Calculated properties

Compound  Space group  Case  Theory  Remark  Result
monoclinic AlGaO3  No. 15  -1.6% (001) biaxial strain  PBEsol  -  m_e* 0.33 m0
orthorhombic GaAlNAs  No. 25  -  r2SCAN  -  mass density 4.798 g/cm³; mean NN distance 2.097 Å; cell length a 3.539 Å; unit-cell parameter b 3.623 Å; unit-cell edge length c 5.010 Å; ⟨d⟩ from the N site to its 4 NNs 2.034 Å
trigonal Hf6CN2  No. 162  -1.5% (10-10) biaxial strain  HSE06  -  DOS within ~0.2 eV of E_F 0.593 states/eV per atom; energy difference ΔE with respect to the unstrained lattice 9.479 meV per atom; mean in-plane stress (negative in compression) -6.525 GPa
trigonal LiHf2Cl6  No. 162  at p = 1.5 GPa  HSE06  -  DOS within ~0.2 eV of E_F 0.549 states/eV per atom
ZrMn6AlIn3Sn2  P-6m2  spins ferromagnetic  PBEsol  -  formation enthalpy 0.0 eV/atom
monoclinic Sn3Si3N8  No. 5  under uniaxial strain of +1.5% in the [001] direction, other dimensions fixed  evGW0@r²SCAN  -  calculated min. direct gap 3.010 eV
hexagonal Zn4AlGaO7  No. 194  -  HSE06  -  calculated min. direct gap 3.042 eV
orthorhombic Zn2SbPO6  No. 63  -  PBEsol  -  calculated energy band gap 3.0 eV
tetragonal Nb2Co2SiGe  No. 115  under uniaxial strain of +1.2% in the [001] direction  DD-r²SCANH  -  calculated min. direct gap 1.759 eV
GeIBr2  C2/m  -  MGGAC  doubtful  m_e* 1.98 m0
Fe4Pt3Ni  I4/mmm  -  r2SCAN  -  DOS within ~0.2 eV of E_F 0.574 states/eV per atom; spin polarization near the Fermi level -53.10 %; maximum local spin moment 3.099 μB
triclinic PbSnTe2  No. 2  C2/m site ordering  rev-vdW-DF2  -  E − E(Amm2 ordering) 0.919 meV per atom